DFT results

We ran DFT (r2SCAN) on Co7Mo6 μ phase (remark: the magnetic order is undecided) and found that its largest atomic moment is 1.91 μB, its magnetisation is 0.81 T, its size of the spin polarisation at Fermi level is 13 % and its lead of parallel spins over the best other order is 3 meV per magnetic atom.
When SrBaF4 (I41/amd, No. 141) is calculated with hybrid DFT (HSE06), the computed band gap is 8.76 eV.
When MoHg2O5 (P-1, No. 2) is calculated with hybrid DFT (HSE06), the computed least direct gap is 3.09 eV.
We ran r2SCAN+rVV10 on TcCs2I6 (Fm-3m, No. 225) and found that its density is 5.06 g/cm³, its energy above competing phases is -81 meV/atom and its cohesive energy is 2.88 eV/atom.
We ran DFT (PBE) on NiTaSi2 (Cmcm, No. 63) and found that its volume is 13.9 Å³ per atom.
We ran DFT (PBE) on ZrSi2 (zirconium disilicide) (Fddd, No. 70) and found that its bulk modulus is 131 GPa.
We ran r2SCAN+U on FeMgLiF6 (P312, No. 149) and found that its largest atomic moment is 4.13 μB, its magnetisation is 0.00 T and its lead of parallel spins over the best other order is -2 meV per magnetic atom.
We ran DFT (r2SCAN) on TlYCa (P63/mmc, No. 194) and found that its volume is 29.3 Å³ per atom.
In experiments on Sb2O3 (phase not stated), the cohesive energy is 4.14 eV per atom (heats of formation). In experiments on Sb2O3 (valentinite, Pccn), the density is 5.8 g/cm³. When Sb2O3 (antimony trioxide) (C2, No. 5) (ISPIN = 1) is calculated with r2SCAN+rVV10, the density is 4.52 g/cm³ and the cohesive energy is 4.17 eV/atom.
When ThP2O7 (thorium pyrophosphate) (P21/m, No. 11) is calculated with DD-r2SCANH with spin-orbit coupling, the excess of the least direct gap over the band gap by DD-r2SCANH is 0.00 eV.
When ThBaCl6 (P42/m, No. 84) is calculated with hybrid DFT (HSE06), the computed band gap is 6.07 eV.
When NaLuW2O8 (sodium lutetium tungstate) (I-4, No. 82) is calculated with DFT (r2SCAN), the volume is 12.3 Å³ per atom.
We ran DFT (r2SCAN) on MoNaTe2 (R-3m, No. 166) and found that its volume is 27.3 Å³ per atom.
We ran hybrid DFT (HSE06) on WBaRa2O6 (R-3, No. 148) and found that its volume is 17.4 Å³ per atom.
We ran hybrid DFT (HSE06) on Hf3TeSe2S3 (Cmc21, No. 36) and found that its computed band gap is 1.37 eV.
When GeMo2Si3N8 (P3m1, No. 156) (gap: HSE06, wavelength: 589, thickness: 500) is calculated with r2SCAN with independent particles and HSE06's gap, the electronic permittivity by independent particles is 7.40.
We ran GW (G0W0 from r2SCAN) on GaKH2 (Cmcm, No. 63) and found that its computed band gap is 2.29 eV.
When CrTiAs (I4/mmm, No. 139) is calculated with DFT (r2SCAN), the shear modulus is 63 GPa and the Young's modulus is 161 GPa.
We ran DFT (r2SCAN) on BeBa2As2 (Pnnm, No. 58) and found that its net moment is 0.00 μB per atom.
When Zn2PtRh (Fm-3m, No. 225) is calculated with DFT (r2SCAN), the net moment is 0.00 μB per atom.
When Co2MnTa (P3m1, No. 156) is calculated with DFT (r2SCAN), the energy of formation is -0.12 eV per atom.
When Pd2MnF6 (Cmmm, No. 65) is calculated with r2SCAN+U, the energy of formation is -1.93 eV per atom.
As measured, LuN (Fm-3m) has a band gap of 1.55 eV (rock-salt). When LuN (Fm-3m) is calculated with hybrid DFT (HSE06), the computed band gap is 0.81 eV.
We ran an optimally tuned hybrid (PBE-based) on Li2ZrN2 (lithium zirconium nitride) (P-3m1, No. 164) and found that its tuned share of exact exchange at short range is 16.8 % and its spread of the Wannier function that it's tuned on is 1.82 Å².